Simulation summary

| Compound | Space group | Case | Functional | Remark | Result |
|---|---|---|---|---|---|
| wurtzite GaN | - | Re-for-Ga substitution, charge +2, spin 1, about C3v symmetry, nucleus: N with 4 Ga at 1.93 to 1.96 Å, 3.77 Å from the atom with the most spin, mean of 6 alike | DD-PBE0 on HSE06 geometries | - | isotropic ¹⁴N hyperfine coupling a 0.77 MHz; axial ¹⁴N hyperfine coupling b (A∥ = a + 2b) 0.15 MHz; net spin on the atom (in its Voronoi cell) 0.005 electrons |
| cluster of 5 ruthenium atoms on hydroxylated monoclinic HfO2(-111) with terminal and bridging OH densities of 2.3 and 2.3 per nm² | - | - | r²SCAN+rVV10 | this method missed its lab check; reactions weren't searched for, so a lower one may exist | energy of a form that breaks surface bonds, relative to the lowest intact form -0.53 eV |
| the aqueous cleavage of the Si-Si bond of Si(SiH3)(OH)2-SiH3 (a cluster model of silicon) by HF with HCl | - | 3 further explicit waters, etchant at 1 mol/L, its parts already together, associative path | r²SCAN-D4/SMD//B3LYP-D4 | this method missed its lab check | Gibbs energy of the reactant complex relative to the separated reactants (25 °C) 11.4 kJ/mol |
| water interstitial (H2O or 2 OH) in a-InGaZnO4 (low density, 5.53 g cm⁻³) | - | at a site beside a void where it rests at charge 0 as two hydroxyls, with O bonded to Zn at 1.96 Å, Zn at 2.00 Å, Zn at 2.02 Å, and O bonded to Zn at 2.00 Å, In at 2.11 Å, Fermi level at the conduction band minimum, against water vapour | HISS | a learned potential made the glass; not checked against measurements, and a related check on crystals missed; without dispersion; one site in one model; includes a lasting rearrangement of the glass | formation energy (charge 0) -2.04 eV |
| amorphous phase of In-Ga-Zn-O with 1:4:1 cation stoichiometry | - | Ga atom (bonded to 4 O at 1.85 to 1.86 Å), defect-free quenched configuration #6 | r2SCAN | such values missed their lab check; a learned potential made the glass | quadrupole coupling C_Q of ⁷¹Ga -10.9 MHz; field-gradient asymmetry η 0.27 |
| reaction Ru(dmpd)2* + O* → Ru(dmpd)* + CH3C(CH2)CHC(CH3)CH2O* on Ru(0001) | - | dmpd: 2,4-dimethylpentadienyl | rev-vdW-DF2 | this method puts whole depositions too far uphill | reaction energy (each species adsorbed separately) -1.88 eV |
| a-InGaO (In:Ga = 1:5) | - | O atom (bonded to 2 In and 2 Ga at 1.88 to 2.42 Å), defect-free quenched configuration #6 | r2SCAN | such values missed their lab check; a learned potential made the glass | quadrupole coupling C_Q of ¹⁷O 3.54 MHz; field-gradient asymmetry η 0.75 |
| SiO2(101) (α-cristobalite, 4.9 single silanols/nm²) | - | band of the rock of CH3 bonded to N (mixed with the bend of OH bonded to Si; the higher in wavenumber of 2 such; one mode per cell) at the reacting site after the step O-HfCl3* + MeNH2 → O-HfCl2(NHMe)* + HCl (earlier: HfCl4 binds at O-H and loses Cl as HCl), cell area 1.6 nm² | PBEsol | not checked against measurements; another conformer than in r2SCAN+rVV10; the product may have lower forms; rough, from few k-points | infrared intensity (per cell, summed over both in-plane directions) 43 km/mol |
| interstitial O near the a-Al2O3/a-InGaZn4O7 interface | - | 4.3 Å into the amorphous InGaZn4O7 from interface 1, bonded to 1 Ga + 1 In + 2 Zn at charge 0, bonded to 2 Al + 1 In + 1 Zn at charge -2, Fermi level at the VBM of amorphous InGaZn4O7, against O2 molecules | r2SCAN | one site in one model; the defect moves or rebonds away from this site; not checked against measurements | formation energy (charge 0) 0.81 eV |
| a-InZnO (In:Zn = 1:1) | - | O atom (bonded to 3 In and 1 Zn; 3.75 Å from the defect) at interstitial H (charge -1; as a hydroxyl; nearest metals Zn at 2.5 Å, Zn at 2.5 Å, In at 2.6 Å, In at 2.9 Å and In at 3.1 Å) | r2SCAN | such values missed their lab check; a learned potential made the glass; it may ionize in a larger cell; metals trap two of the electrons, and in HSE06 such forms are almost never as stable as charge +1; includes a lasting rearrangement of the glass | quadrupole coupling C_Q of ¹⁷O -3.19 MHz; field-gradient asymmetry η 0.24 |
| bixbyite In2O3 | Ia-3, No. 206 | Co-for-In substitution, S6-symmetric In site, q = +1, 1 unpaired electron(s), no free-carrier scattering, 1×10²⁰ cm⁻³ | PBEsol (partly with r²SCAN force constants) + T-matrix and Boltzmann transport | the same calculation in r2SCAN missed its lab check on dopants that give free carriers; the defect's scattering is probably a little low; leaves out scattering by the defect's spin or reorientation; the change in the bonds probably reaches beyond the atoms calculated; sensitive to a small gap between the defect's levels | lattice thermal conductivity at 300 K (free paths limited by boundaries to 20 nm) 3.38 W/(m K); lattice thermal conductivity at 300 K (free paths limited by boundaries to 100 nm) 5.64 W/(m K); lattice thermal conductivity at 300 K (free paths limited by boundaries to 1000 nm) 9.54 W/(m K) |
| RuCp2 adsorbed on amorphous Ta2O5 with 4.7 OH per nm² | - | coverage 0.79 per nm², intact | r²SCAN+rVV10 | not checked against measurements; one small patch, and a learned potential made the glass; the surface is metastable, as it has a lower form | adsorption energy (negative if bound) -1.13 eV |
| polar Pca2₁ phase of HfO2 with 3.12 cat.% Y and 3.12 cat.% V | - | at zero stress, single quasirandom Hf30YVO64 supercell without domain walls, tensor axes: 1 long axis, 3 along P (P = 0 in fluorite) | PBEsol | not checked against measurements | piezoelectric constant e33 -1.57 C/m²; piezoelectric constant e31 -2.46 C/m²; piezoelectric constant e32 -1.80 C/m²; piezoelectric constant e15 -0.37 C/m²; piezoelectric constant e24 0.65 C/m² |
| the reaction Cu(CH3CH(CH2)CH3)* → Cu* + CH3CH(CH2)CH3* on Al/Cu-terminated η2-CuAl(001) (axes b < c < a) | - | - | RPBE//rev-vdW-DF2 | this method puts whole depositions too far uphill | reaction energy (each species adsorbed separately) 0.03 eV |
| TiN(111), with a full layer of NH in the places of the next N | - | Al atom (bonded to 3 Cl, and to N of the surface) of intact adsorbed AlCl3, coverage 1.08 per nm² | r²SCAN ΔSCF on r²SCAN+rVV10 geometries | not checked against measurements; an idealized termination; a bond of the surface opens | core-level Al 2p3/2 binding-energy shift (relative to Al bonded to 3 Cl in gaseous AlCl3, after adding the adsorbate-free surface's work function) -5.62 eV; initial-state part of the Al 2p3/2 shift (relative to Al bonded to 3 Cl in gaseous AlCl3, after adding the adsorbate-free surface's work function) -3.48 eV; final-state (screening) part of the Al 2p3/2 shift (relative to Al bonded to 3 Cl in gaseous AlCl3, after adding the adsorbate-free surface's work function) -2.14 eV |
| CrF3 bulk phase | R-3c | etch reaction CrF3(s) + Hhfac(g) → CrF2(hfac)(g) + HF(g) | RPBE//r²SCAN+rVV10 | only r2SCAN+rVV10 has a lab check's verdict | overall reaction energy per atom removed 1.45 eV |
| bare (-111) surface of monoclinic ZrO2 | - | S atom (in F3S; bonded to 3 F, and to O of the surface) of reacted SF4 (split into F3S (on O and Zr) and F (on Zr)), at a coverage of 0.75/nm² | PBEsol ΔSCF on r²SCAN+rVV10 geometries | its lab check passed, but had no case like this; other products may be lower; less sure, as electrons probably drifted into a level that the hole pulls down | core-level S 2p3/2 binding energy (from the vacuum level of the adsorbate-free surface, calibrated to one measured line) 174.09 eV |
| a-GaZnO (Ga:Zn = 1:5) | - | Zn atom (bonded to 3 O; to 4 O without the defect; 2.43 Å from the defect) at an O vacancy holding one H (charge +1; as H on metal; the missing O was bonded to 5 Zn; nearest metals Zn at 2.1 Å, Zn at 2.1 Å, Zn at 2.4 Å, Zn at 2.4 Å and Zn at 2.8 Å) | LAK on r²SCAN geometries | such values missed their lab check; a learned potential made the glass | quadrupole coupling C_Q of ⁶⁷Zn 53.8 MHz |
| unsupported (111) nanosheet comprising 6 cationic layers of m-ZrO2 (P21/c) | - | bare, 1 Ge replacing Zr per 49 Å² cell, dopants in the outermost cation layer of the film | r²SCAN+rVV10 | not checked against measurements; includes a lasting rearrangement of the host | mean change on doping in the bond vectors of cation layer 1 (counted from the face near the dopants) 0.56 Å; mean change on doping in the bond vectors of cation layer 2 (counted from the face near the dopants) 0.13 Å; mean change on doping in the bond vectors of cation layer 3 (counted from the face near the dopants) 0.05 Å; mean change on doping in the bond vectors of cation layer 4 (counted from the face near the dopants) 0.03 Å; mean change on doping in the bond vectors of cation layer 5 (counted from the face near the dopants) 0.01 Å; mean change on doping in the bond vectors of cation layer 6 (counted from the face near the dopants) 0.01 Å |
| reaction CHCHCHCCHCH* + O* → CHCHCCHCCH* + OH* on the Rh(100) surface | - | - | rev-vdW-DF2 | - | C-H distance in the transition state (breaking bond) 1.50 Å; H-O distance in the transition state (forming bond) 1.20 Å; magnitude of the transition state's imaginary frequency (rigid slab) 1398 cm-1; net Bader charge on the adsorbate in the transition state -1.19 e; zero-point correction to the forward barrier -0.16 eV |
| zincblende GaAs | F-43m, No. 216 | As interstitial, total magnetic moment 1 μB for q = 0 and 0 μB for q = -1, metastable configuration at q = 0 | DD-r²SCAN | other motions may carry the capture; such barriers missed their lab check, and real ones can be far lower | Marcus capture barrier (electron capture at charge 0) 0.01 eV; Marcus capture barrier (hole capture at charge -1) 0.31 eV |
| (110) RuAl with 1.0 F nm⁻² on its terrace | - | etch step *RuF + *F → RuF2(g) (the Ru is an adatom, and takes F from the terrace), 1.00 nm² surface cell | transition-state theory on rev-vdW-DF2//r²SCAN+rVV10 | not checked against measurements; its electronic state is in doubt; r2SCAN+rVV10's magnetism here may be an artefact; the products lie above the transition state | log10 of the rate constant of crossing the barrier in s⁻¹ (25 °C) -3.9; log10 of the rate constant of crossing the barrier in s⁻¹ (250 °C) 3.1; log10 of the rate constant of crossing the barrier in s⁻¹ (600 °C) 6.7 |
| In2O3 in the Ia-3 structure with 1.04% substitution of O by I (4.8×10²⁰ cm⁻³) | - | periodically repeated neutral dopants, lattice constants fixed at the undoped r2SCAN values, no SOC | TASK on r²SCAN geometries | the same calculation in HSE06 missed its lab check | rise of the absorption edge (undoped host with as many electrons in rigid bands) 0.768 eV; optical effective mass (undoped host with as many electrons in rigid bands) 0.345 m_e; unscreened plasma energy (undoped host with as many electrons in rigid bands) 1.38 eV |
| complex of one nitrogen vacancy and 2 hydrogen atoms near the interface of Si3N4 on the polar surfaces of GaN | - | interface 2 (Si3N4 on N-polar GaN(000-1)), 6.0 Å into the GaN | HSE06 | one site in one model; its depth differs with its charge; this method missed its lab check | isotropic Ga-69 hyperfine coupling of the atom with the most spin (charge state +2) 955.5 MHz |
| elementary step cyclo[C(O)CCH2CHCCCH2CH2]* + O* -> cyclo[C(O)CCHCHCCCH2CH2]* + OH* on the Ir(100) surface | - | - | harmonic transition-state theory on optB88-vdW//rev-vdW-DF2 | the same calculation in rev-vdW-DF2 missed its lab check on barriers | log10 of the forward rate constant in s⁻¹ (200 °C, per site at unit coverages) -0.4; log10 of the forward rate constant in s⁻¹ (300 °C, per site at unit coverages) 2.0; log10 of the forward rate constant in s⁻¹ (400 °C, per site at unit coverages) 3.7; log10 of the backward rate constant in s⁻¹ (300 °C, per site at unit coverages) 1.0 |
| one Cl atom replacing one O atom in amorphous In-Zn oxide (In:Zn atomic ratio 1:3) | - | site-averaged | HSE06 | a learned potential made the glass; not checked against measurements; a lower hop is often missed; one hop doesn't show how mobile it is | lowest single-hop barrier (charge +1, Cl moves to another place) 1.97 eV |
| ZnF2(110) + 1 ZnF2 unit | - | ligand transfer F* + SiCl2(CH3)2 → Cl* + SiFCl(CH3)2, which hands Cl to the added Zn atom (originally bonded to 5 F), 1.65 nm² surface cell | r²SCAN+rVV10 | - | Bader charge of the reacting Zn atom at the transition state 1.46 e; Bader charge of the reacting F atom at the transition state -0.80 e; Bader charge of the reacting Si atom at the transition state 2.92 e; Bader charge of the reacting Cl atom at the transition state -0.70 e |
| 4-layer GaSe slab in the AbbA/CaaC/AccA/CaaC stacking order | - | stacking listed bottom to top, anions in uppercase | HSE06-D3(BJ) on r²SCAN+rVV10 geometries | not checked against measurements | electrostatic potential step (vacuum above minus below) 14.3 mV; out-of-plane 2D polarization (positive upward) 0.127 pC/m |
| cleavage of NbBr5* into NbBr4* + Br* on a NbSi2(10-12) slab terminated by Si and pre-covered by 6.5 CH3 per nm² | - | surface cell area 1.53 nm² | rev-vdW-DF2 | this method missed its lab check on clean surfaces' barriers; the barrier may be far too high, as the path may not begin at the reactant's lowest pose; the surface itself rearranges; the layer rearranges into a higher form than its reference, and a lower one may exist; may include a further rebuilding of the surface; any barrier to entering the layer is left out; only an estimate, as no saddle converged | energy of the transition state relative to the gas-phase reactant -0.16 eV |
| rutile SnO2 | - | Mo-for-Sn substitution, charge 0, spin 1, about C2h symmetry, nucleus: O with 1 Mo at 2.03 Å and 2 Sn at 2.07 to 2.08 Å, 2.03 Å from the atom with the most spin, mean of 2 alike | PBEsol on HSE06 geometries | not a gapped ground state in this method | isotropic ¹⁷O hyperfine coupling a -0.50 MHz; axial ¹⁷O hyperfine coupling b (A∥ = a + 2b) 0.92 MHz; quadrupole coupling eQVzz/h of ¹⁷O 4.16 MHz; net spin on the atom (in its Voronoi cell) 0.048 electrons |
| oxygen vacancy in amorphous Sn–Zn–O (Sn:Zn = 1:1) | - | site-averaged | HSE06 | a learned potential made the glass; not checked against measurements; the RPA puts such levels lower in energy; some of its traps are shallow in r2SCAN, and may ionise in a larger cell | transition level below conduction band (+2/0) 0.01 eV; transition level below conduction band (+2/0, after any downhill hop at each charge) -0.24 eV; transition level below conduction band (+2/0, with both charges kept at one site) 0.16 eV |
| elementary step cyclo[CCH2CH2CHCHCH2CH2CH]* → cyclo[CCH2CHCHCHCH2CH2CH]* + H* on the Al/Cu-terminated θ-CuAl2(101) surface | - | - | harmonic transition-state theory on optB88-vdW//rev-vdW-DF2 | the same calculation in rev-vdW-DF2 missed its lab check on barriers | log10 of the forward rate constant in s⁻¹ (200 °C) 3.3; log10 of the forward rate constant in s⁻¹ (300 °C) 4.8; log10 of the forward rate constant in s⁻¹ (400 °C) 5.9; log10 of the backward rate constant in s⁻¹ (300 °C, per site at unit coverages) 5.4 |